rhombohedral LAO, Siᵢ diffusion, 4+ charge state / DFT (r2SCAN) (remark: r2SCAN's barrier changed by +0.31 eV from the smaller supercell to the larger, so it may not be converged in the cell's size) / migration barrier (in all three dimensions): 0.95 eV